Calculated properties

amorphous Ga-Zn-O with Ga:Zn = 1:5, Zn atom (neighbours O at 1.88, 1.91 and 1.96 Å; nearest metal Zn at 2.99 Å; 2.03 Å from the defect) at an O vacancy (charge +1; the missing O was bonded to 1 Ga and 2 Zn; nearest metals Ga at 1.7 Å, Zn at 1.9 Å, Zn at 2.0 Å, Ga at 3.1 Å and Zn at 3.2 Å) / HSE06 on r2SCAN geometries (remark: not checked against measurements; a learned potential made the glass; the isotropic part lacks core polarization; this form is never the stable one in HSE06) / isotropic ⁶⁷Zn hyperfine coupling: 14.5 MHz / principal ⁶⁷Zn hyperfine value (smallest in size): 8.9 MHz / principal ⁶⁷Zn hyperfine value (middle in size): 11.2 MHz / principal ⁶⁷Zn hyperfine value (largest in size): 23.4 MHz
amorphous Ga-Zn-O with Ga:Zn = 1:2, Zn atom (neighbours O at 1.89, 1.94, 1.95 and 1.96 Å; nearest metal Ga at 3.06 Å; 3.94 Å from the defect) at an O vacancy holding one H (charge 0; as H on metal; the missing O was bonded to 3 Ga; nearest metals Ga at 1.7 Å, Ga at 1.9 Å, Ga at 2.1 Å, Zn at 2.6 Å and Zn at 3.4 Å) / HSE06 on r2SCAN geometries (remark: not checked against measurements; a learned potential made the glass; it may ionize in a larger cell; the isotropic part lacks core polarization; this form is never the stable one in HSE06) / isotropic ⁶⁷Zn hyperfine coupling: 9.7 MHz / principal ⁶⁷Zn hyperfine value (smallest in size): 9.1 MHz / principal ⁶⁷Zn hyperfine value (middle in size): 9.2 MHz / principal ⁶⁷Zn hyperfine value (largest in size): 10.9 MHz